DFT results

Q: What does DFT (PBEsol) give for CsGaH₄ (F-43m, no. 216) (remark: without LO-TO splitting)?
A: The top zone-centre optical mode is 1778 cm-1.

Q: What does vdW-DF3-opt1 give for BaAgZn₂Ga (Imm2, no. 44) (at a pressure of 2 GPa)?
A: The mean atomic volume is 21.2 Å³ per atom.

Task: estimate the r2SCAN+SOC result for MoFe₂ScN (P4/mmm, no. 123) (remark: not the ground state).
Answer: electronic density of states near the Fermi level (within about 0.2 eV) 0.522 states/eV per atom, largest atomic spin magnetic moment 2.398 Bohr magnetons and maximum absolute local orbital moment 0.065 Bohr magnetons

Task: estimate the DFT (PBEsol) result for Sc₂SnSe (R-3m, no. 166).
Answer: Debye temperature (elastic) 222.4 K

Task: estimate the hybrid DFT (HSE06) result for SrCo₂Ga₂ (I4/mmm, no. 139).
Answer: bulk modulus B 58 GPa

Q: What does BEEF-vdW give for Cu₃InGa₂Te₆ (Cm, no. 8)?
A: The electronic density of states near the Fermi level (within about 0.4 eV) is 0.217 states/eV per atom and the mixing enthalpy with respect to R3m CuGaTe₂ and R3m CuInTe₂ is 0.199 meV atom⁻¹.

Task: estimate the DFT (PBEsol) result for YZn₂Si (Amm2, no. 38) (remark: without LO-TO splitting).
Answer: top zone-centre optical mode 391 cm-1

Q: What does MACE-MPA-0 (machine-learned potential) give for TaCu3 (Fm-3m)?
A: The bulk modulus B is 192 GPa.